Simulation summary

r2SCAN predicts that LaYFe2Si4 (space group Pm) has a shear modulus of 65.2 GPa, a Young modulus of 160 GPa, a transverse contraction ratio of 0.23, a D_calc of 5.39 g/cm^3, a bulk modulus −V(∂P/∂V) of 96.6 GPa and a universal anisotropy index A^U of 0.36.

r2SCAN predicts that CuNi9Si2 (space group P4/mmm) has a shear modulus of 100 GPa, a Young modulus of 262 GPa, a transverse contraction ratio of 0.31, a D_calc of 8.52 g/cm^3, a bulk modulus −V(∂P/∂V) of 226 GPa and a universal anisotropy index A^U of 0.90.